Computed values

DFT-r2SCAN predicts that a (001) slab of orthorhombic BaPb (Cmcm) (BaPb termination above BaPb) has an E_vac − EF of 2.95 eV.

DFT-r2SCAN predicts that a (011) slab of pseudobrookite Ga2TiO5 (a half-occupied layer of O termination above GaTiO) has a γ_surf of 0.85 J m⁻².

r2SCAN+rVV10 predicts that Sr6GaN (C2/m) has a μ_Ga of 0.19 μ_B and a μ_N of 0.03 μ_B.

r2SCAN+rVV10 gives the (001) surface of BaTeS3 (Pnma) (ending in S over Ba) a direction-averaged surface stress (tensile positive) of 0.0 N/m.

DFT-r2SCAN predicts that the (112) surface of W2NiB2 (Immm) (ending in B over W) has an outward shift δz of outer B atoms with respect to mid-slab of -0.06 Å.

Experiment gives In2O3 (Ia-3) an electron affinity of 4.5 eV. DFT-r2SCAN gives the (011) surface of In2O3 (Pbca) (ending in half a plane of O over In (out of In2O), InO (out of In2O), half a plane of O and In, from the bulk band edges) an electron affinity (EA) of 4.96 eV.

DFT-r2SCAN gives a (111) slab of cubic Fe13Ge3 (Pm-3m) (a half-occupied layer of Fe termination above 4 Fe and 4 Fe) an E_vac − EF of 3.98 eV.

r2SCAN with HSE06 band edges gives a missing Ge atom (V_{Ge}) in skutterudite Ge3Ir2S3 (crystallographic site 18f, atomic coordinates (0.02, 0.18, 0.34)) a (0/-) CTL above the VBM of 0.24 eV, a (0/-) CTL below the CBM of 1.35 eV, a (-/2-) CTL above the VBM of 0.66 eV, a (-/2-) CTL below the CBM of 0.93 eV, a (2-/3-) CTL above the VBM of 1.26 eV and a (2-/3-) CTL below the CBM of 0.33 eV.